DFT results

WC predicts that Li9Sb2As (space group #71) (remark: doubtful: it includes the strain energy of another functional's geometry) has a ΔE_mix vs. Fm-3m Li3Sb and Fm-3m Li3As of 7.534 meV atom⁻¹.